Computed values

| compound | symmetry | system | theory | remark | isotropic part of the ¹¹⁵In hyperfine interaction [MHz] | b(¹¹⁵In) (A∥ = a + 2b) [MHz] |
|---|---|---|---|---|---|---|
| bixbyite indium oxide | - | substitutional N impurity at the O site next to a substitutional Zn impurity at the In site ($\mathrm{N_{O}}$–$\mathrm{Zn_{In}}$), charge +2, spin 1, on the In site with 6 O at a mean 2.19 Å, about C1 symmetry, nucleus: In with 5 O at 2.09 to 2.18 Å, 2.68 Å from the atom with the most spin | DD-PBE0 on HSE06 geometries | the isotropic part lacks core polarization | -19.6 | 4.66 |
| zinc-blende InP | F-43m | Si on In's site next to a vacancy of P, charge +1, spin 1/2, about Cs symmetry, nucleus: In with 4 P at 2.54 to 2.60 Å, 4.02 Å from the atom with the most spin | PBEsol on HSE06 geometries | the isotropic part lacks core polarization | 178 | 12.6 |
| monoclinic hafnium oxide | - | substitutional In impurity at the Hf site next to a substitutional Ta impurity at the Hf site ($\mathrm{In_{Hf}}$–$\mathrm{Ta_{Hf}}$), charge -1, spin 1/2, about C1 symmetry, nucleus: In with 7 O at 2.11 to 2.41 Å, part of the defect, 3.27 Å from the atom with the most spin | r²SCAN on HSE06 geometries | the isotropic part lacks core polarization | 233 | 0.89 |
| IGZO | P2/m | substitutional N impurity at the O site next to the In vacancy ($\mathrm{N_{O}}$–$\mathrm{V_{In}}$), Ga and Zn ordered in rows, charge +1, spin 1/2, on the In site with 6 O at a mean 2.19 Å and the O site with 1 Ga and 3 In at a mean 2.15 Å, about C1 symmetry, nucleus: In with 6 O at 2.11 to 2.46 Å, 2.85 Å from the atom with the most spin | r²SCAN on HSE06 geometries | the isotropic part lacks core polarization | 104 | 4.55 |